Calculated properties

CCSD(T)//ωB97X-D3(BJ) run on gas-phase bond fission of CFClI2 yielding CClI2 + F (remark: not checked against measurements) finished: bond strength (BDE, 0 K) = 4.28 eV